{"formula": "low-cristobalite SiO2(101) carrying 4.9 single (Q³) SiOH groups per 100 Å²", "case": "reaction O-Si(SiCl3)Cl2* + H2O → O-SiCl2(OH)* + SiHCl3 (co-reactant's ligand exchange; following O-H* + Si2Cl6 → O-Si(SiCl3)Cl2* + HCl; the grafted Si is bonded to one O of the surface; SiCl3 = trichlorosilyl), 1.63 nm² cell", "xc": "transition-state theory on HSE06-D3(BJ)//r²SCAN+rVV10 with a ωB97M-V cluster correction", "remark": "r2SCAN+rVV10 missed its lab check on barriers; a higher saddle may lie on the way; other bonds change too", "lg(k/s⁻¹) for passage over the barrier from the adsorbed state at 300 °C": -2.6, "lg(k/s⁻¹) for passage over the barrier from the adsorbed state at 400 °C": -0.4}